{"compound": "Tl6At5Br", "space_group": "C2/m", "method": "r2SCAN+rVV10", "shortest Tl–Br bond length [Å]": 3.31, "shortest Tl–At bond length [Å]": 3.50}
{"compound": "Sr₂Pd₃Ga₅", "space_group": "Ibam, no. 72", "method": "r²SCAN", "Vzz at the Sr nucleus [×10²¹ V/m²]": 0.87, "asymmetry parameter η of the Sr EFG tensor": 0.59, "Sr NQCC (absolute value) [MHz]": 6.41, "highest Sr NQR frequency [MHz]": 1.04}